First-principles data

formula  space group  case  theory  result
manganese cobalt silver oxide (Mn3CoAg3O8)  P-1  -  r2SCAN  largest spin moment on one atom 3.730 μB
ZnSnS3  P3m1  started as P3m1  PET-OMat-S+D3(BJ) (machine-learned potential)  lowest optical phonon at the zone centre (negative if imaginary) 30.04 cm⁻¹